{"formula": "D022 Ni3Ta", "xc": "DFT-r2SCAN", "Ta 5d contribution to N(EF) in states per eV per Ta atom": 0.42, "Ni 3d contribution to N(EF) in states per eV per Ni atom": 0.24}
{"formula": "fcc Gd", "xc": "DFT-r2SCAN", "Gd 5d contribution to N(EF) in states per eV per Gd atom": 0.81, "Gd 4f contribution to N(EF) in states per eV per Gd atom": 0.027}
{"formula": "BaBi3", "sg": "C2/m", "xc": "r2SCAN+rVV10", "Ba 5d contribution to N(EF) in states per eV per Ba atom": 0.14, "Bi 6s contribution to N(EF) in states per eV per Bi atom": 0.020, "Bi 6p contribution to N(EF) in states per eV per Bi atom": 0.21}
{"formula": "AgAuBi", "sg": "F-43m", "xc": "DFT-r2SCAN", "Ag 4d contribution to N(EF) in states per eV per Ag atom": 0.060, "Au 5d contribution to N(EF) in states per eV per Au atom": 0.093, "Bi 6s contribution to N(EF) in states per eV per Bi atom": 0.012, "Bi 6p contribution to N(EF) in states per eV per Bi atom": 0.62}